Calculated properties

Q: What does DFT-HSE06 give for the (La_Al–Zr_Al) defect complex in corundum (Al₂O₃) (charge +2, spin 1/2, about C1 symmetry, nucleus: Al with 6 O at 1.77 to 2.24 Å, 2.24 Å from the atom with the most spin)?
A: The quadrupole coupling eQVzz/h of ²⁷Al is -8.19 MHz, the field-gradient asymmetry η is 0.77, the net spin on the atom (in its Voronoi cell) is -0.006 electrons, the net s spin on the atom (in its PAW sphere) is -0.002 electrons, the net p spin on the atom (in its PAW sphere) is -0.004 electrons and the net d spin on the atom (in its PAW sphere) is -0.001 electrons.

Task: estimate the DD-PBE0 on HSE06 geometries result for the (Ge_Al–V_Al) defect complex in 2H-AlN (charge +1, spin 3/2, about Cs symmetry, nucleus: Al with 4 N at 1.87 to 1.89 Å, 1.88 Å from the atom with the most spin, mean of 2 alike) (remark: the sign means little, as η is near 1).
Answer: quadrupole coupling eQVzz/h of ²⁷Al -2.89 MHz